LAK on r2SCAN geometries run on amorphous InGaZnO4 with a low mass density of 4.75 g cm⁻³, O atom (bonded to 2 In, 1 Ga and 1 Zn; 3.98 Å from the defect) at interstitial H (charge +1; as a hydroxyl; nearest metals Zn at 2.5 Å, In at 2.6 Å, Ga at 2.6 Å, Zn at 2.6 Å and Zn at 2.8 Å) (remark: such values missed their lab check; a learned potential made the glass; includes a lasting rearrangement of the glass; the sign means little, as η is near 1) finished: quadrupole coupling C_Q of ¹⁷O = 2.30 MHz